First-principles data

Compound; Space group; Functional; Result
HfB₁₂; #225; the Boltzmann equation for a metal (on r2SCAN's electron-phonon coupling, with PBEsol's spin-orbit correction); "mean free path of electrons at 300 K in r2SCAN, with any correction for spin-orbit coupling 4.6 nm; phonon-limited resistivity at 300 K in r2SCAN, with any correction for spin-orbit coupling 28.67 μΩ cm; resistivity at 300 K of a square wire 8 nm wide in r2SCAN, with any correction for spin-orbit coupling 37.5 μΩ cm; Drude lifetime of the electrons at 300 K in r2SCAN, with any correction for spin-orbit coupling 3.8 fs; ratio of the highest to the lowest resistivity by direction in r2SCAN, with any correction for spin-orbit coupling 1.00; phonon-limited resistivity at 300 K along the best direction in r2SCAN, with any correction for spin-orbit coupling 28.67 μΩ cm"
Hf3Zr9O4; R32; the Boltzmann equation for a metal (on r2SCAN's electron-phonon coupling, with PBEsol's spin-orbit correction); "mean free path of electrons at 300 K in r2SCAN, with any correction for spin-orbit coupling 4.4 nm; phonon-limited resistivity at 300 K 106.23 μΩ cm; resistivity at 300 K of a square wire 8 nm wide in r2SCAN, with any correction for spin-orbit coupling 83.7 μΩ cm; Drude lifetime of the electrons at 300 K in r2SCAN, with any correction for spin-orbit coupling 18.2 fs; ratio of the highest to the lowest resistivity by direction in r2SCAN, with any correction for spin-orbit coupling 2.36; phonon-limited resistivity at 300 K along the best direction in r2SCAN, with any correction for spin-orbit coupling 65.43 μΩ cm"